Computed values

[SevenNet-l3i5+D3(BJ) (machine-learned potential)] ordered BeSn₀.₅Ge₀.₅P₂ (100) (I4̄, #82), 13.2 Å slab (remark: doubtful: the cells may differ in a second way, such as a distortion that only some of them made, so their differences needn't come from the stated change): E_surf = 1.05 J/m^2
[EV93] La₂Rh₂Pd (101) (P4/mbm, #127), 12.0 Å slab: DOS within ~0.2 eV of EF = 0.410 states/eV per atom
[rev-vdW-DF2] MgRh₂Bi₄ (R3̄m, #166): DOS within ~0.4 eV of EF = 0.542 states/eV per atom
[r2SCAN+SOC] TaCu₅ (101) (P4/mmm, #123), 10.5 Å slab: DOS within ~0.2 eV of EF = 0.443 states/eV per atom
[DFT-PBEsol] CsVS2O8 (P-3), neutral Cs interstitial, 36-atom cell, from the pure elements: E_form = -0.45 eV
[SG4] CaY₆Se₈ (Fm3̄m, #225), neutral B interstitial, 60-atom supercell (remark: doubtful): DOS within ~0.4 eV of EF = 0.350 states/eV per atom
[MACE-MPA-0 (machine-learned potential)] Sn2GeS3, sheet: enthalpy of formation = -0.36 eV per atom
[DFT (LDA)] ordered InP₀.₇₅As₀.₂₅ (I2₁2₁2₁, #24): calculated E_LUMO − E_HOMO = 0.141 eV
[DFT-r2SCAN] Zr₆N (C2/m, #12), substitutional P impurity at the N site, 1 of 4 replaced: unit cell dimension a = 5.701 Å, lattice parameter b = 9.901 Å, cell parameter along the c axis = 5.292 Å, average distance from the dopant site to its 6 nearest neighbors = 2.481 Å, change in average atomic volume = 3.036 %
[DFT-r2SCAN] Ag₂GeS₂Se (100) (Cmc2₁, #36), 11.8 Å slab: electron affinity χ = 4.28 eV
[MACE-MPA-0 (machine-learned potential)] Ta₂SnO₆ (010) (C2/m, #12), 3.8 Å slab: E_surf = 0.50 J/m^2
[DFT-PBEsol] Mg₆SnO₈ (Fm3̄m, #225): εs = 10.0
[DFT-HSE06] Hf₂TiCu₄Si₄ (C2/m, #12), neutral vacancy on the Cu sublattice, 33-atom supercell: DOS within ~0.4 eV of EF = 0.314 states/eV per atom
[DFT-HSE06] FeCo₆Ga₃ (010) (P2₁/m, #11), 4.0 Å slab: total magnetic moment per atom = 1.48 Bohr magnetons per atom
[DFT (LDA)] ordered Hf₀.₅Zr₀.₅S₀.₇₅Se₁.₂₅ (P1, #1), neutral vacancy on the S sublattice (site 2 of 3), 48-atom cell, μi = μi(pure element) (remark: doubtful: it includes the strain energy of another functional's geometry): E_form = 3.24 eV
[r2SCAN+rVV10] Co4Pt5Zn (P4/mmm), (110) surface, 3.8 Å film (remark: doubtful: it includes the strain energy of another functional's geometry): E_surf = 2.39 J/m^2